B on Si's site next to Mg on Si's site in 4H-SiC (space group P63mc) (in its lowest form at each charge) was studied in hybrid DFT (HSE06) (remark: not checked against measurements), where its formation enthalpy change ΔH$_f$ of the defect (q = -2, E$_F$ = E$_{VBM}$) at -1.5% hydrostatic volumetric strain equals 28 meV, its formation enthalpy change ΔH$_f$ of the defect (q = -2, E$_F$ = E$_{VBM}$) at +1.5% hydrostatic volumetric strain equals -33 meV, its formation energy at -2% (001) biaxial strain relative to the unstrained crystal, charge state -2, Fermi level at the valence band maximum equals -149 meV, its formation energy at +2% (001) biaxial strain relative to the unstrained crystal, charge state -2, Fermi level at the valence band maximum equals -289 meV, its formation energy at -1% strain under [100] uniaxial stress relative to the unstrained crystal, charge state -2, energetically most favourable orientation, Fermi level at the valence band maximum equals -140 meV and its formation energy at +1% strain under [100] uniaxial stress relative to the unstrained crystal, charge state -2, energetically most favourable orientation, Fermi level at the valence band maximum equals -103 meV.

Within hybrid DFT (HSE06), Al on Mg's site next to Li on Mg's site in MgO (space group Fm-3m) (in its lowest form at each charge) (remark: the supercell may bias an open shell's anisotropy; not checked against measurements) is found to have a formation enthalpy change ΔH$_f$ of the defect (q = +1, E$_F$ = E$_{VBM}$) at -1.5% hydrostatic volumetric strain of -58 meV, a formation enthalpy change ΔH$_f$ of the defect (q = +1, E$_F$ = E$_{VBM}$) at +1.5% hydrostatic volumetric strain of 52 meV, a change in defect formation energy at +2% biaxial strain in the (001) plane, most favorable orientation, charge state +1, Fermi level at the VBM of 84 meV, a formation energy at -1% strain under [110] uniaxial stress relative to the unstrained crystal, charge state +1, energetically most favourable orientation, Fermi level at the valence band maximum of -4 meV and a formation energy at +1% strain under [110] uniaxial stress relative to the unstrained crystal, charge state +1, energetically most favourable orientation, Fermi level at the valence band maximum of 52 meV.